{"compound": "SrAu2AgZn2", "space_group": "P-3m1", "system": "(11-20) surface, 4.5 Å film", "method": "r2SCAN+D4", "remark": "doubtful", "work function [eV]": 3.8}
{"compound": "orthorhombic vanadium(IV) selenide", "space_group": "Cmce", "system": "2D form, thickness of 2 layers", "method": "rVV10", "net moment [μB per atom]": 0.3}
{"compound": "monoclinic Sc2In2AlGa2N7", "space_group": "Cm", "method": "HSE06", "volume [Å³ per atom]": 11}
{"compound": "monoclinic germanium carbide", "space_group": "P2/m", "system": "2D form, 1 monolayer", "method": "rVV10", "mean distance to the nearest neighbour [Å]": 1.677, "height between the outermost atoms [Å]": 3.419, "lattice constant a [Å]": 3.343, "lattice constant b [Å]": 5.899}
{"compound": "monoclinic HgZn3Te4 (010) surface", "space_group": "Cm", "system": "10.9-Å-thick slab", "method": "r2SCAN+D3(BJ)", "electron affinity [eV]": 3.7}
{"compound": "tetragonal V8Ir", "space_group": "I4/mmm", "method": "SevenNet-l3i5 (machine-learned potential)", "volume [Å³ per atom]": 14}
{"compound": "Hf2PtS3Se3", "system": "P-on-Se substitution (site 1 of 3) in a sheet, 1 of 9 replaced", "method": "r²SCAN", "substitution energy [eV]": 2.0}
{"compound": "rhombohedral Sr3BiO6", "space_group": "R-3", "system": "neutral Sr antisite on the Bi site (site 2 of 2), 40-atom supercell", "method": "r²SCAN", "density of states within about 0.4 eV of the Fermi level [states/eV per atom]": 1.146}